Simulation summary

PBEsol on r2SCAN+rVV10 geometries gives the W/o-ZrO2/W stack in short circuit ((001)-oriented Pca2_1 film, (110)-oriented metal) (8 cation planes (abrupt, single domain), bcc tungsten strained to the film, P with respect to cubic fluorite, 1/2 O vacancy and 1/2 N addition per outermost cation at the top interface, P pointing toward the top interface) (remark: not checked against measurements) an out-of-plane electric field in the film (negative if it opposes the polarization) of -0.9 MV/cm. HSE06 gives the N2 interstitial in amorphous In-Ga oxide with a cation ratio of In:Ga = 1:2 (remark: a learned potential made the glass; not checked against measurements; a lower hop is often missed; one hop doesn't show how mobile it is) a standard deviation over sites beside voids of the lowest single-hop barrier (charge 0, N2 moves to another place) of 0.71 eV. r2SCAN gives an O atom (bonded to 4 In; 3.95 Å from the defect) at interstitial H (charge -1; as H on metal; nearest metals In at 1.8 Å, In at 1.9 Å, In at 3.0 Å, In at 3.1 Å and In at 3.1 Å) in amorphous In-Ga mixed oxide with a molar In-to-Ga ratio of 3:1 (remark: such values missed their lab check; a learned potential made the glass; usually not the lowest form at this charge) a quadrupole coupling C_Q of ¹⁷O of -1.30 MHz and a field-gradient asymmetry η of 0.83. r2SCAN gives vacancy-assisted diffusion of substitutional Ni on W sites in W in Im-3m (path: the lowest for long-range travel) a migration barrier of 1.77 eV. PBEsol ΔSCF on r2SCAN+rVV10 geometries predicts that a surface Ti atom (bonded to 5 O, and to O of the adsorbate; 1.5 Å below the adsorbate-free surface's top heavy atom) beside the adsorbed product of the step O-TiCl3* + H2O → O-TiCl2(OH)* + HCl (earlier: TiCl4 binds at O-H and loses Cl as HCl) on hydroxylated anatase TiO2(001), with 4.7 terminal OH per nm² (coverage 0.78 per nm²) (remark: its lab check passed, but had no case like this; the real surface's full reconstruction is left out; the product may have lower forms; less sure for a transition metal in a compound) has a core-level Ti 2p3/2 binding-energy shift (relative to the substrate's own line) of 0.11 eV. r2SCAN+rVV10//rev-vdW-DF2 gives CH3C(CH)NH2(ads) → CH3C(C)NH2(ads) + H(ads) on the Pt(111) surface (remark: not checked against measurements) a reaction energy (each species adsorbed separately) of -0.40 eV. ωB97M-V//ωB97X-D3(BJ) predicts that gaseous MoCl(NCMe)⁻ (rearranged, anion of: (acetonitrile)chloromolybdenum) has a ground-state spin multiplicity of 5. LAK on r2SCAN geometries predicts that an O atom (bonded to 3 In and 1 Zn; 3.97 Å from the defect) at interstitial H (charge -1; as a hydroxyl; nearest metals Zn at 2.4 Å, In at 2.7 Å, In at 2.8 Å, In at 2.8 Å and Ga at 3.4 Å) in amorphous In-Ga-Zn-O (In:Ga:Zn = 4:2:3) (remark: such values missed their lab check; a learned potential made the glass; it may ionize in a larger cell; metals trap two of the electrons, and in HSE06 such forms are almost never as stable as charge +1; includes a lasting rearrangement of the glass; the sign means little, as η is near 1) has a quadrupole coupling C_Q of ¹⁷O of -1.49 MHz.